- the aqueous cleavage of the Si-Ge bond of Si(OH)2F-GeH3 (a cluster model of SiGe) by HF, 3 further explicit waters, etchant at 1 mol/L, associative path: ωB97M-V/SMD//B3LYP-D4 (remark: this method missed its lab check; ωB97M-V's barriers for Ge and SiGe are far above those from measured etch rates) largest free energy barrier at 25 °C measured from the reactants or any preceding minimum 58.8 kJ mol⁻¹, log10 of the Eyring rate constant per bond (s⁻¹) at 25 °C and 1 M etchant 2.5, base-10 logarithm of the second-order rate constant per bond in L/(mol·s) from the Eyring equation at 25 °C and infinite dilution 2.5
- Ti(0001)/w-ZnO(0001)/Ti(0001) junction in short circuit, film 8 cation planes thick, hcp Ti electrodes strained to fit it, single polarization domain: LDA on r²SCAN+rVV10 geometries (remark: the same calculation in HSE06 missed its lab check; an electrode reconstructed; an interface reacted; carriers spilled into the film in r2SCAN+rVV10, so barriers and fields reflect a pinned band edge, not the interface) φBn at the interface where P points from the electrode into the film -0.92 eV, n-type Schottky barrier with polarisation pointing towards the interface -0.42 eV, EF − EV at the interface that the polarisation points away from 1.67 eV, p-type Schottky barrier with polarisation pointing towards the interface 1.18 eV
- polar orthorhombic (Pca21) ZrO2 with Zn on 6.25% of the cation sites and Mo on 6.25% of the cation sites, stress-free, one quasi-random Zr28Zn2Mo2O64 cell, uniform polarization reversal through the tetragonal structure: LDA (remark: not checked against measurements; probably an upper bound; the tetragonal structure is distorted) ferroelectric switching energy barrier 21.8 meV per formula unit
- monoclinic hafnium dioxide, Pb dopant on a Hf site, charge -1, spin 1/2, about C1 symmetry, nucleus: O with 2 Hf at 1.99 to 2.08 Å and 1 Pb at 2.16 Å, 2.16 Å from the atom with the most spin: r²SCAN on HSE06 geometries (remark: this charge is never the stable one) ¹⁷O quadrupole coupling constant -1.83 MHz, atomic spin population (Voronoi partitioning) 0.099 electrons
- a-In–Ga–Zn–O with cation ratio In:Ga:Zn = 2:1:2, O atom (bonded to 1 In and 2 Ga at 1.84 to 2.05 Å), non-defective cell, melt-quench realization 6: LAK on r²SCAN geometries (remark: such values missed their lab check; a learned potential made the glass; the sign means little, as η is near 1) ¹⁷O NMR quadrupolar coupling parameter C_Q -3.94 MHz
- GaAl3P4 [#215], I dopant on a P site, ordered phase of the alloy: r²SCAN with HSE06 band edges (remark: a further charge may be stable) highest thermodynamically stable charge state 2 e, lowest stable net charge 0.00 e
- 6-layer stack of BN in Ab Ca Ab Bc Ab Bc stacking, stacking notation starts at the bottom, capitals mark anions: rev-vdW-DF2 with spin-orbit coupling (remark: not checked against measurements) electrostatic potential offset of layer 2 relative to layer 1 (averaged over each layer's atoms, layers labelled from the bottom) -103.0 mV, electrostatic potential offset of layer 3 relative to layer 2 (averaged over each layer's atoms, layers labelled from the bottom) 138.0 mV, electrostatic potential offset of layer 4 relative to layer 3 (averaged over each layer's atoms, layers labelled from the bottom) 136.0 mV, electrostatic potential offset of layer 5 relative to layer 4 (averaged over each layer's atoms, layers labelled from the bottom) -132.1 mV, electrostatic potential offset of layer 6 relative to layer 5 (averaged over each layer's atoms, layers labelled from the bottom) 102.9 mV
- SiCH3 adsorbed on the (131) surface of C54-phase TiSi2 with mixed Si/Ti termination (lattice parameters a < b < c): RPBE//rev-vdW-DF2 (remark: the same calculation in rev-vdW-DF2 missed its lab check) E_form (ref. CH4(g), SiH4(g), H2(g)) -0.30 eV
- bimolecular gas-phase insertion step SiHCl + SiH3N(CH3)2 → CH3N(CH3)SiH2SiH2Cl: CCSD(T)//ωB97X-D3(BJ) (remark: the same calculation in ωB97M-V missed its lab check on activation energies) enthalpy barrier at 298 K with respect to the free reactants on the singlet potential energy surface -24.4 kJ mol⁻¹
- aqueous cleavage of the Ta-O bond of TaO(OH)2-OTaO(OH)2 (a cluster model of Ta2O5) by oxalic acid, 3 additional explicit water molecules, 1 M etchant, pathway in which the metal first binds the incoming group: ωB97M-V/C-PCM//B3LYP-D4 (remark: this method missed its lab check; includes the metal's uptake of water; the metal may hold too few waters; forms with a further bridge, which can be much lower, were left out) relative Gibbs energy of the pre-reactive complex (25 °C, separated reactants as zero) -104.0 kJ mol⁻¹, Gibbs free energy change at 25 °C from the separated reactants to transition state 1 (Ta-O bond-forming step) -112.4 kJ mol⁻¹, ΔG of the first intermediate (bond unbroken, new non-aqua ligand on the metal) vs. separated reactants at 25 °C -156.1 kJ mol⁻¹, ΔG_TS2 relative to the free reactants (Ta-O bond forming, T = 25 °C) -113.3 kJ mol⁻¹, Gibbs free energy change at 25 °C from the separated reactants to the second intermediate, with the bond intact and a new non-water ligand on the metal center -195.3 kJ mol⁻¹, ΔG(TS3, 2 H transfers) vs. separated reactants at 25 °C -132.9 kJ mol⁻¹
- vapor-phase ligand metathesis of SiH2I2 with Al(CH3)2Cl giving SiHClI2 and AlH(CH3)2: r²SCAN-D4//ωB97X-D3(BJ) (remark: not checked against measurements) molar reaction enthalpy ΔrH at T = 298 K 86.6 kJ mol⁻¹
- beta-carborundum, S dopant on a C site, q = +1, 1 unpaired spin, defect density 1e20 cm⁻³, without phonon-carrier scattering: r²SCAN + T-matrix and Boltzmann transport (remark: this method missed its lab check on dopants that give free carriers; the defect's scattering is probably a little low; leaves out scattering by the defect's spin or reorientation; sensitive to a small gap between the defect's levels) average defect scattering rate of 2 THz phonons from the force-constant difference alone 0.051 ns⁻¹, average defect scattering rate of 3 THz phonons from the force-constant difference alone 0.30 ns⁻¹, average defect scattering rate of 4 THz phonons from the force-constant difference alone 1.1 ns⁻¹, average defect scattering rate of 6 THz phonons from the force-constant difference alone 11 ns⁻¹, average defect scattering rate of 8 THz phonons from the force-constant difference alone 100 ns⁻¹, average defect scattering rate of 12 THz phonons from the force-constant difference alone 69 ns⁻¹
- additional boron atom in the amorphous Ta50N32O18 matrix, initially placed in the largest voids and relaxed, averaged over sites: RPBE on r²SCAN geometries (remark: not checked against measurements; a learned potential made the glass; the glass settled further at some sites) E_sol (ref. bulk B) 0.35 eV
- gas-phase silylation TaH3Cp2 + SiH4 → TaH3(SiH3)Cp + CpH: r²SCAN-D4//ωB97X-D3(BJ) (remark: not checked against measurements) molar reaction enthalpy ΔrH at T = 298 K 260.8 kJ mol⁻¹
- zirconium monocarbide [#225], Y diffusion by exchange with a vacancy, occupying the Zr lattice site, associated with a missing Zr atom: r²SCAN Bader charge on Y in the most stable configuration 1.73 e, Y magnetic moment in the lowest-energy configuration 0.11 μB, ground-state relaxation volume 7.0 Å³, closest Y-C contact in the lowest-energy structure 2.39 angstrom
- amorphous In-Ga-Zn oxide (In:Ga:Zn = 1:4:1), O atom (bonded to 3 Ga; 3.45 Å from the defect) at interstitial H (charge +1; as a hydroxyl; nearest metals Ga at 2.5 Å, Ga at 2.5 Å, Ga at 2.8 Å, Ga at 2.8 Å and In at 3.0 Å): r²SCAN (remark: not checked against measurements; a learned potential made the glass; without the cell's charged background, about 0.2 eV higher per unit of positive charge; with the core hole its sign may differ) O 1s BE shift (initial state only) vs. mean O BE of the defect-free film 0.03 eV, change in the atom's initial-state O 1s binding energy on introducing the defect 0.05 eV
- tantalum metal [#229], random substitution of tantalum by magnesium, 12.0 defects per 100 lattice sites: GGA-PBEsol DOS at EF 1.1 states/(eV atom)
- hydroxylated (101) face of α-cristobalite SiO2 with 4.9 OH nm⁻² present as single silanols, band of the umbrella of CH3 bonded to Si (3 modes per cell) at the reacting site before the step O-SiMe3* + SiH2Cl2 → O-SiH2Cl* + SiMe3Cl (earlier: SiMe3(NMe2) binds at O-H and loses NMe2 as HNMe2), 1.6 nm² per periodic cell: GGA-PBEsol (remark: not checked against measurements; rough, from few k-points) absolute IR intensity A per cell (E ∥ surface, both directions summed) 97 km/mol
- ordinary near-interface O atom in the a-Al2O3/SnO(001) system, 6.0 Å into the amorphous Al2O3 from interface 1, total charge +1, reaction: O-H → H on another O, sought towards the channel's middle: HISS (remark: one path at one site in one model; the products have a lower arrangement; not checked against measurements) ETS − EFS 0.18 eV, reaction energy 0.56 eV
- Rh(CH2CHCH2)(CO)2 adsorbed on Rh(211) precovered with 7.5 CO per nm², 1.07 nm² cell: RPBE//rev-vdW-DF2 (remark: the same calculation in rev-vdW-DF2 missed its lab check on clean surfaces; the layer rearranges into a higher form than its reference, and a lower one may exist; it binds differently on the clean surface) ΔE_ads relative to the clean surface (positive = weaker adsorption) 3.17 eV
- amorphous Ga-Zn-O with Ga:Zn = 1:2, Zn atom (neighbours O at 1.88 and 1.93 Å; H at 1.74 Å; nearest metal Ga at 2.55 Å; 1.55 Å from the defect) at an O vacancy holding one H (charge 0; as H on metal; the missing O was bonded to 2 Ga and 1 Zn; nearest metals Zn at 1.6 Å, Ga at 1.9 Å, Ga at 2.1 Å, Zn at 3.1 Å and Zn at 3.5 Å): LAK on r²SCAN geometries (remark: not checked against measurements; a learned potential made the glass; the isotropic part lacks core polarization; this form is never the stable one in HSE06) isotropic ⁶⁷Zn hyperfine coupling constant 43.3 MHz, smallest-magnitude principal component of the zinc-67 hyperfine interaction 29.6 MHz, intermediate-magnitude principal component of the zinc-67 hyperfine interaction 31.0 MHz, principal ⁶⁷Zn hyperfine coupling constant of largest magnitude 69.2 MHz
- clean (110)-oriented molybdenum surface, one impact of a neutral 25 eV Ne atom, projectile launched perpendicular to the surface, aimed to miss top-layer molybdenum by 0.87 Å and molybdenum 2.1 Å deep by 0.84 Å, 0 K substrate, depths taken from the highest host atom, negative above it: r²SCAN molecular dynamics (remark: one trajectory, not a mean) projectile nearest-neighbour distance after 33.5 fs 1.75 angstrom, projectile nearest-neighbour distance after 45.8 fs 2.48 angstrom, projectile nearest-neighbour distance after 51.4 fs 2.94 angstrom, projectile nearest-neighbour distance after 57 fs 3.20 angstrom, projectile nearest-neighbour distance after 68.1 fs 3.99 angstrom
- YAG (yttrium aluminum garnet), Er dopant on an Al site, 16a site, 6-fold coordinated by O, average neighbour distance 1.92 Å, at the chemical potentials giving the lowest formation energy, μ_Er = -1.31 eV and μ_Al = -0.2 eV referenced to the elements: r²SCAN with HSE06 band edges (remark: not converged with the cell's size; the guest's 4f shell is frozen; not checked against measurements) energy of formation for net charge 0 with the electron chemical potential at the VBM 1.00 eV, defect formation energy with EF halfway between the VBM and CBM 1.00 eV
- lone Ge adatom on an octahedrally coordinated (1T) PtS2 monolayer: GGA-PBEsol (remark: the same calculation in r2SCAN+rVV10 missed its lab check on barriers) lowest hopping diffusion barrier 0.164 eV